Computed values

Task: estimate the LDA result for orthorhombic TiVO₄ (space group Pmc2₁).
Answer: theoretical VBM–CBM gap 0.00 eV

Task: estimate the PBEsol result for Ru4Ni5 (space group I4/m).
Answer: theoretical VBM–CBM gap 0.00 eV

Task: estimate the HSE06 result for tetragonal LiLaO₂ (space group P4/nmm).
Answer: theoretical VBM–CBM gap 2.64 eV

Q: What does LDA+SOC give for tetragonal Ti₄AgAl₅ (space group P4/mmm) (+0.8% uniaxial deformation along [001])?
A: The theoretical VBM–CBM gap is 0.00 eV.

Task: estimate the PBEsol result for rhombohedral Pb₂La₂ZnW₂O₁₂ (space group R3̄).
Answer: theoretical VBM–CBM gap 2.72 eV

Task: estimate the HSE06 result for tetragonal PbSn₂Cd₂Te₅ (space group I4mm).
Answer: theoretical VBM–CBM gap 0.00 eV

Q: What does PBEsol give for tetragonal Zr₈V (space group I4/mmm) (biaxially strained by +1.5% in the (001) plane)?
A: The theoretical VBM–CBM gap is 0.00 eV.

Task: estimate the AM05 result for monoclinic SnSi₄O₉ (space group C2) (P = 6 GPa).
Answer: theoretical VBM–CBM gap 3.39 eV

Task: estimate the rev-vdW-DF2 result for rhombohedral Cu₂MoCl₆ (space group R3̄) (biaxially strained by -1.5% in the (0001) plane).
Answer: theoretical VBM–CBM gap 0.00 eV

Q: What does TM give for TiCoSi (space group P-62m) (-1.5% biaxial strain in the (10-10) plane)?
A: The theoretical VBM–CBM gap is 0.00 eV.

Q: What does HSEsol give for HfZr3Sn2As2 (space group P3m1)?
A: The theoretical VBM–CBM gap is 0.00 eV.

Task: estimate the HSE06 result for SrMnCl4 (space group P2/m) (spins up-up-down).
Answer: theoretical VBM–CBM gap 4.98 eV

Q: What does HSE06 give for orthorhombic WAlO₄ (space group Cmmm) (biaxially strained by -0.75% in the (001) plane)?
A: The theoretical VBM–CBM gap is 0.00 eV.

Q: What does HSE06 give for HfZrTi2V2Ru2 (space group P-4m2)?
A: The theoretical VBM–CBM gap is 0.00 eV.

Task: estimate the evGW0@r2SCAN result for B4P3As (space group P3m1) (+2.4% shear strain between [11-20] and [1-100]).
Answer: theoretical VBM–CBM gap 1.38 eV

Q: What does PBEsol give for tetragonal Sc₄BSb₂ (space group I4/mmm) (-3% biaxial strain in (100), no Poisson relaxation)?
A: The theoretical VBM–CBM gap is 0.00 eV.

Q: What does r2SCAN0 give for monoclinic ScAl₂BN₄ (space group P2/m) (at the lattice parameters of GaAl₂BN₄)?
A: The theoretical VBM–CBM gap is 3.84 eV.

Q: What does HSE06 give for orthorhombic Hf₂TiGeO₈ (space group Cmmm)?
A: The theoretical VBM–CBM gap is 3.37 eV.

Task: estimate the HSE06 result for AgCd2SbSe4 (space group Cm).
Answer: theoretical VBM–CBM gap 1.54 eV

Q: What does HSE06+D3(BJ) give for In3Te4 (space group R-3m) (+1.6% uniaxial strain along [1-100], other dimensions held)?
A: The theoretical VBM–CBM gap is 0.00 eV.

Q: What does optB88-vdW give for monoclinic Nb₄Mo₈IrRh₃ (space group Cm) (biaxially strained by +3% in the (001) plane)?
A: The theoretical VBM–CBM gap is 0.00 eV.

Task: estimate the HSE06 result for rhombohedral Ga₃Sn₂ (space group R3̄m).
Answer: theoretical VBM–CBM gap 0.00 eV

Q: What does r2SCAN give for trigonal Ba₂PbTe₃ (space group P3̄m1)?
A: The theoretical VBM–CBM gap is 2.05 eV.

Task: estimate the PBEsol result for monoclinic Ca₂CrNbO₆ (space group C2/m).
Answer: theoretical VBM–CBM gap 0.62 eV